Simulation summary

Formula & Symmetry & Functional & Average volume per atom [Å^3/atom] \\
\hline
GaNiCsF₆ & Imma & r²SCAN+U & 15.0 \\
Ga₃IrV₁₂ & Pmmm & r2SCAN meta-GGA & 13.5 \\
Ta₂ScBa₃O₉ & P3̄m1 & r2SCAN meta-GGA & 13.9 \\
ScMn2GeC & Cmcm & r2SCAN meta-GGA & 13.8 \\
Ni3PtSi4 & Pm & r2SCAN meta-GGA & 12.7 \\
MoPd3 & I4/mmm & r2SCAN meta-GGA & 14.8 \\
YRh2Bi2 & Pmmn & r2SCAN meta-GGA & 22.5 \\
Tb5S7 & C2/m & r2SCAN meta-GGA & 23.1 \\
Ti2Ni-type PdMg₂ & - & r2SCAN meta-GGA & 18.1 \\
Sc₂Y₃Ge₃ & P6₃/mcm & r2SCAN meta-GGA & 23.0 \\
Np₃AgK₄O₁₂ & Im3̄m & r2SCAN meta-GGA & 15.8 \\
MgCe₂Rb₃Se₆ & C2/m & r²SCAN+rVV10 & 30.6 \\
HfSrCl₆ & R3̄ & r²SCAN+rVV10 & 27.7 \\
ordered Mg₀.₈Cd₀.₂S & I4̄m2 & r2SCAN meta-GGA & 23.2 \\
Sr2LaMg9 & R-3m & r2SCAN meta-GGA & 28.8 \\
Au₅Cu₂Mn & Pbam & r2SCAN meta-GGA & 15.8 \\
Tl3BeCl5 & I4/mcm & r²SCAN+rVV10 & 26.1 \\
HfU₂Tl₂Se₆ & C2/m & r²SCAN+rVV10 & 30.4 \\
V4C2SbS & P-6m2 & r2SCAN meta-GGA & 12.4 \\
Mn₂Na₂SiSe₆ & C2/m & r2SCAN meta-GGA & 22.6 \\
Al₃Ni₂Ca & Cmcm & r2SCAN meta-GGA & 16.5 \\
NiTaS₃ & P2₁/m & r²SCAN+rVV10 & 18.9 \\
K₃AsBr₆ & P2₁/c & r²SCAN+rVV10 & 32.9 \\
PuTl₂TeSe₄ & P2/m & r²SCAN+rVV10 & 31.0 \\
Ga₄FeLa & Cmcm & r2SCAN meta-GGA & 18.8 \\
Ga₅PtPdCa & Imm2 & r2SCAN meta-GGA & 18.1 \\
RhNi₈ & I4/mmm & r2SCAN meta-GGA & 11.0 \\
ZnPtMgSc & F4̄3m & r2SCAN meta-GGA & 16.9 \\
ZrNb2Ge & Cmcm & r2SCAN meta-GGA & 18.5 \\
Sn₂Ni₄YCa & P6̄m2 & r2SCAN meta-GGA & 18.6 \\
In₂Rh₃Ba₃ & Pnma & r2SCAN meta-GGA & 28.7 \\
Np₂K₂O₇ & Imma & r²SCAN+U & 16.6 \\